Computed values

Crystal & Symmetry & Theory & Remark & Effective mass of electrons [m₀] \\
\hline
ordered Sc$_{0.5}$In$_{0.5}$N & P4/nmm, no. 129 & r²SCAN & - & 0.35 \\
Al7 As6 Sb1 & R3m, no. 160 & r²SCAN & - & 0.32 \\
Cl2 F4 Ga1 Tl1 & C2/m, no. 12 & r²SCAN+D3(BJ)-ATM & - & 0.65 \\
Al1 La2 Lu1 S6 & R3, no. 146 & r²SCAN+SOC & - & 0.92 \\
ordered In$_{0.2}$Ga$_{0.2}$Al$_{0.6}$Sb & R3m, no. 160 & AK13 & - & 0.10 \\
Ag1 Ga1 P2 Se6 & C2, no. 5 & LDA & doubtful: the gap is so narrow that the bands may be inverted & 0.17 \\
As1 La1 Pd1 & F$\bar{4}$3m, no. 216 & HSE & - & 0.43 \\
ordered Cs$_{0.25}$K$_{0.25}$Rb$_{0.5}$MgBi & I4mm, no. 107 & GGA-PBEsol & - & 0.06 \\